Calculated properties

Within harmonic transition-state theory on RPBE//rev-vdW-DF2, *Si2H6 → *SiH3SiH2 + *H on (CH3)3CN*-precovered Mo(110), 2.9 (CH3)3CN* nm⁻² (simulation cell of 1.75 nm² in the surface plane) (remark: the saddle is mainly another motion than the bond's breaking) is found to have a log10 of the reactive sticking coefficient at 300 °C, neglecting site blocking by the layer of -12.7. the dissociation of adsorbed HF into adsorbed F and H on Ru(0001) with 3.9 preadsorbed CO per nm² (simulation cell of 1.02 nm² in the surface plane) was studied in harmonic transition-state theory on optB88-vdW//rev-vdW-DF2 (remark: the same calculation in rev-vdW-DF2 missed its lab check on clean surfaces' barriers; any barrier to entering the layer is left out), where its log10 of the reactive sticking coefficient at 300 °C, neglecting site blocking by the layer equals -2.5. Within harmonic transition-state theory on RPBE//rev-vdW-DF2, the reaction Rh(acac)(cod)* → Rh(cyclo[CH2CH2CHCHCH2CHCHCH])(acac)* + H* on Rh(111) precovered with 5.1 H per nm² (1.57 nm² cell, acac: acetylacetonate, cod: 1,5-cyclooctadiene) (remark: any barrier to entering the layer is left out; may be too fast, as any rise to the separated fragments isn't counted) is found to have a log10 of the reactive sticking coefficient at 300 °C, neglecting site blocking by the layer of -22.1. the elementary step O2* → 2O* on Ir(111) with an O precoverage of 5.8 × 10¹⁴ atoms/cm² (simulation cell of 1.03 nm² in the surface plane) was studied in harmonic transition-state theory on optB88-vdW//rev-vdW-DF2 (remark: the same calculation in rev-vdW-DF2 missed its lab check on clean surfaces' barriers; any barrier to entering the layer is left out), where its log10 of the reactive sticking coefficient at 300 °C, neglecting site blocking by the layer equals 0.0.